First-principles data

| formula | system | method | remark | result |
|---|---|---|---|---|
| Q³ α-cristobalite SiO2(101) surface (4.9 SiOH nm⁻²) | band of the Mo-Cl stretch of Cl bonded to Mo (one mode per cell) at the reacting site after the step O-MoCl4* + AlMe3 → O-MoMeCl3* + AlMe2Cl (earlier: MoCl5 binds at O-H and loses Cl as HCl), cell area 1.6 nm² | PBEsol | the product may have lower forms | mean internuclear distance r of the bonds taking part in the stretch 2.256 Å |
| hydroxylated monoclinic HfO2(-111), with 2.3 terminal OH and 2.3 bridging OH per nm² | band of the Hf-O stretch of O bonded to Hf and Mo (mixed with the antisymmetric Hf-O stretch of O bonded to three Hf and Mo; the higher in wavenumber of 2 such; 2 modes per cell) at the reacting site after the step O-H* + O-MoO2Cl* → (O)2MoO2* + HCl (earlier: MoO2Cl2 binds at O-H and loses Cl as HCl), 1.3 nm² cell | r²SCAN+rVV10 | other bonds also changed, which the equation doesn't show; the product may have lower forms | mean internuclear distance r of the bonds taking part in the stretch 2.089 Å; bond-projected interatomic force constant in Cartesian coordinates 6.5 eV/Å² |